First-principles data

crystal & space group & system & functional & remark & result \\
\hline
TaF$_{5}$ adsorbate on a bare m-HfO$_{2}$($\bar{1}$11) slab & - & coverage 0.76 per nm², intact & rev-vdW-DF2//r2SCAN+rVV10 & not checked against measurements; counts from the monomer, though the vapour can be largely dimers; at best metastable, as a reacted form is lower in r2SCAN+rVV10 & adsorbate binding energy E$_{b}$ (more negative = stronger binding) -3.01 eV \\
TaC & Fm$\bar{3}$m & one He atom captured by the Ta monovacancy & r²SCAN & not checked against measurements & log₁₀ c$_{v}$ for 50% He trapping at 100 °C (c$_{v}$ in vacancies per host atom) -67.5; log₁₀ c$_{v}$ for 50% He trapping at 400 °C (c$_{v}$ in vacancies per host atom) -37.5; log₁₀ c$_{v}$ for 50% He trapping at 800 °C (c$_{v}$ in vacancies per host atom) -23.6 \\